Calculated properties

Boltzmann equation in r²SCAN run on monoclinic K2ThMo3O12 (C2/c) finished: wave-like tunneling fraction of the lattice thermal conductivity at 300 K from the Boltzmann transport equation with r2SCAN = 36.25 %, r2SCAN Boltzmann-transport lattice thermal conductivity anisotropy (highest/lowest direction) at 300 K = 1.92, lowest principal lattice thermal conductivity at 300 K from the phonon Boltzmann equation with r2SCAN force constants = 0.75 W/m·K, average relative linewidth ⟨Γ/ω⟩ at 300 K from the r2SCAN phonon Boltzmann equation = 3.83 %, isotropic average of the lattice thermal conductivity at 300 K at the r2SCAN level = 1 W/m·K
Boltzmann equation in r²SCAN+rVV10 run on trigonal SnSiTe3 (P-31m) finished: wave-like tunneling fraction of the lattice thermal conductivity at 300 K from the Boltzmann transport equation with r2SCAN = 4.59 %, r2SCAN average phonon linewidth-to-frequency ratio at 300 K = 1.6 %
Boltzmann equation in r²SCAN run on tetragonal Ag2InBS4 (I-4) finished: wave-like tunneling fraction of the lattice thermal conductivity at 300 K from the Boltzmann transport equation with r2SCAN = 20.00 %, r2SCAN Boltzmann-transport lattice thermal conductivity anisotropy (highest/lowest direction) at 300 K = 1.44, lowest principal lattice thermal conductivity at 300 K from the phonon Boltzmann equation with r2SCAN force constants = 0.50 W/m·K, average relative linewidth ⟨Γ/ω⟩ at 300 K from the r2SCAN phonon Boltzmann equation = 4.13 %, κ_l,avg (300 K, phonon BTE, r2SCAN) = 0.65 W/m·K, isotropically averaged lattice contribution to the thermal conductivity for a crystallite size of 20 nm at 300 K (DFT, r2SCAN) = 0.511 W/m·K
Boltzmann equation in r²SCAN run on rhombohedral CaHf(BO3)2 (R-3) finished: wave-like tunneling fraction of the lattice thermal conductivity at 300 K from the Boltzmann transport equation with r2SCAN = 3.53 %, r2SCAN Boltzmann-transport lattice thermal conductivity anisotropy (highest/lowest direction) at 300 K = 1.65, lowest principal lattice thermal conductivity at 300 K from the phonon Boltzmann equation with r2SCAN force constants = 4.70 W/m·K, average relative linewidth ⟨Γ/ω⟩ at 300 K from the r2SCAN phonon Boltzmann equation = 1.60 %, κ_l,avg (300 K, phonon BTE, r2SCAN) = 6.75 W/m·K, isotropically averaged lattice contribution to the thermal conductivity for a crystallite size of 20 nm at 300 K (DFT, r2SCAN) = 2.78 W/m·K
Boltzmann equation in r²SCAN run on tetragonal AgZn2InS4 (I-42m) finished: wave-like tunneling fraction of the lattice thermal conductivity at 300 K from the Boltzmann transport equation with r2SCAN = 2.91 %, κ_L,max/κ_L,min (r2SCAN, 300 K) = 1.04, lowest directional κ_L at 300 K (r2SCAN) = 3.47 W/m·K, r2SCAN average phonon linewidth-to-frequency ratio at 300 K = 1.4 %, κ_l,avg (300 K, phonon BTE, r2SCAN) = 3.56 W/m·K
Boltzmann equation in r²SCAN run on monoclinic CaGeTe2 (Pm) finished: wave-like tunneling fraction of the lattice thermal conductivity at 300 K from the Boltzmann transport equation with r2SCAN = 1.65 %, r2SCAN Boltzmann-transport lattice thermal conductivity anisotropy (highest/lowest direction) at 300 K = 2.01, lowest principal lattice thermal conductivity at 300 K from the phonon Boltzmann equation with r2SCAN force constants = 2.30 W/m·K, average relative linewidth ⟨Γ/ω⟩ at 300 K from the r2SCAN phonon Boltzmann equation = 1.72 %, isotropic average of the lattice thermal conductivity at 300 K at the r2SCAN level = 3.33 W/m·K
Boltzmann equation in r²SCAN+rVV10 run on RbLiZnO2 (I-4m2) finished: wave-like tunneling fraction of the lattice thermal conductivity at 300 K from the Boltzmann transport equation with r2SCAN = 3.63 %, r2SCAN Boltzmann-transport lattice thermal conductivity anisotropy (highest/lowest direction) at 300 K = 3.02, lowest principal lattice thermal conductivity at 300 K from the phonon Boltzmann equation with r2SCAN force constants = 1.90 W/m·K, average relative linewidth ⟨Γ/ω⟩ at 300 K from the r2SCAN phonon Boltzmann equation = 3.21 %, κ_l,avg (300 K, phonon BTE, r2SCAN) = 4.45 W/m·K, orientationally averaged lattice contribution to the thermal conductivity for a crystallite size of 50 nm at 300 K (vdW-corrected r2SCAN) = 3.5 W/m·K
Boltzmann equation in r²SCAN run on rhombohedral Al4B6O15 (R3) finished: wave-like tunneling fraction of the lattice thermal conductivity at 300 K from the Boltzmann transport equation with r2SCAN = 3.03 %, r2SCAN Boltzmann-transport lattice thermal conductivity anisotropy (highest/lowest direction) at 300 K = 2.25, lowest principal lattice thermal conductivity at 300 K from the phonon Boltzmann equation with r2SCAN force constants = 10.62 W/m·K, average relative linewidth ⟨Γ/ω⟩ at 300 K from the r2SCAN phonon Boltzmann equation = 0.81 %, isotropic average of the lattice thermal conductivity at 300 K at the r2SCAN level = 15.04 W/m·K
Boltzmann equation in r²SCAN run on tetragonal IrTaO4 (I4_1md) finished: wave-like tunneling fraction of the lattice thermal conductivity at 300 K from the Boltzmann transport equation with r2SCAN = 3.17 %, r2SCAN Boltzmann-transport lattice thermal conductivity anisotropy (highest/lowest direction) at 300 K = 1.14, lowest principal lattice thermal conductivity at 300 K from the phonon Boltzmann equation with r2SCAN force constants = 12.76 W/m·K, average relative linewidth ⟨Γ/ω⟩ at 300 K from the r2SCAN phonon Boltzmann equation = 1.22 %, isotropic average of the lattice thermal conductivity at 300 K at the r2SCAN level = 13.9 W/m·K
Boltzmann equation in r²SCAN run on orthorhombic Al5P3Se3 (Pmm2) finished: wave-like tunneling fraction of the lattice thermal conductivity at 300 K from the Boltzmann transport equation with r2SCAN = 0.68 %, r2SCAN Boltzmann-transport lattice thermal conductivity anisotropy (highest/lowest direction) at 300 K = 2.45, lowest principal lattice thermal conductivity at 300 K from the phonon Boltzmann equation with r2SCAN force constants = 10.03 W/m·K, average relative linewidth ⟨Γ/ω⟩ at 300 K from the r2SCAN phonon Boltzmann equation = 0.49 %, κ_l,avg (300 K, phonon BTE, r2SCAN) = 15.69 W/m·K, isotropically averaged lattice contribution to the thermal conductivity for a crystallite size of 20 nm at 300 K (DFT, r2SCAN) = 4.3 W/m·K
Boltzmann equation in r²SCAN run on monoclinic SrP2 (P2_1/c) finished: wave-like tunneling fraction of the lattice thermal conductivity at 300 K from the Boltzmann transport equation with r2SCAN = 11.09 %, r2SCAN Boltzmann-transport lattice thermal conductivity anisotropy (highest/lowest direction) at 300 K = 1.29, lowest principal lattice thermal conductivity at 300 K from the phonon Boltzmann equation with r2SCAN force constants = 1.26 W/m·K, average relative linewidth ⟨Γ/ω⟩ at 300 K from the r2SCAN phonon Boltzmann equation = 2.83 %, κ_l,avg (300 K, phonon BTE, r2SCAN) = 1.43 W/m·K
Boltzmann equation in r²SCAN run on CuAl2AsSe2 (I-4m2) finished: wave-like tunneling fraction of the lattice thermal conductivity at 300 K from the Boltzmann transport equation with r2SCAN = 1.06 %, r2SCAN Boltzmann-transport lattice thermal conductivity anisotropy (highest/lowest direction) at 300 K = 2.07, lowest principal lattice thermal conductivity at 300 K from the phonon Boltzmann equation with r2SCAN force constants = 4.77 W/m·K, average relative linewidth ⟨Γ/ω⟩ at 300 K from the r2SCAN phonon Boltzmann equation = 1.38 %, κ_l,avg (300 K, phonon BTE, r2SCAN) = 8.18 W/m·K, isotropically averaged lattice contribution to the thermal conductivity for a crystallite size of 20 nm at 300 K (DFT, r2SCAN) = 2.4 W/m·K
Boltzmann equation in r²SCAN run on AgIn3P2Te2 (P-4m2) finished: wave-like tunneling fraction of the lattice thermal conductivity at 300 K from the Boltzmann transport equation with r2SCAN = 3.37 %, κ_L,max/κ_L,min (r2SCAN, 300 K) = 2.28, lowest directional κ_L at 300 K (r2SCAN) = 1.38 W/m·K, r2SCAN average phonon linewidth-to-frequency ratio at 300 K = 2.6 %, κ_l,avg (300 K, phonon BTE, r2SCAN) = 2.55 W/m·K
Boltzmann equation in r²SCAN run on tetragonal ordered MgSn0.5Si0.5P2 (I-4) finished: wave-like tunneling fraction of the lattice thermal conductivity at 300 K from the Boltzmann transport equation with r2SCAN = 0.52 %, κ_L,max/κ_L,min (r2SCAN, 300 K) = 1.02, lowest directional κ_L at 300 K (r2SCAN) = 16.68 W/m·K, r2SCAN average phonon linewidth-to-frequency ratio at 300 K = 0.6 %, κ_l,avg (300 K, phonon BTE, r2SCAN) = 16.92 W/m·K
Boltzmann equation in r²SCAN run on orthorhombic Mg2AlAsN4 (Pmn2_1) finished: wave-like tunneling fraction of the lattice thermal conductivity at 300 K from the Boltzmann transport equation with r2SCAN = 0.33 %, r2SCAN Boltzmann-transport lattice thermal conductivity anisotropy (highest/lowest direction) at 300 K = 1.54, lowest principal lattice thermal conductivity at 300 K from the phonon Boltzmann equation with r2SCAN force constants = 49.85 W/m·K, average relative linewidth ⟨Γ/ω⟩ at 300 K from the r2SCAN phonon Boltzmann equation = 0.40 %, isotropic average of the lattice thermal conductivity at 300 K at the r2SCAN level = 66.8 W/m·K
Boltzmann equation in r²SCAN run on α-Zn3V2O8 finished: wave-like tunneling fraction of the lattice thermal conductivity at 300 K from the Boltzmann transport equation with r2SCAN = 16.72 %, r2SCAN Boltzmann-transport lattice thermal conductivity anisotropy (highest/lowest direction) at 300 K = 1.26, lowest principal lattice thermal conductivity at 300 K from the phonon Boltzmann equation with r2SCAN force constants = 3.05 W/m·K, average relative linewidth ⟨Γ/ω⟩ at 300 K from the r2SCAN phonon Boltzmann equation = 3.87 %, isotropic average of the lattice thermal conductivity at 300 K at the r2SCAN level = 3.32 W/m·K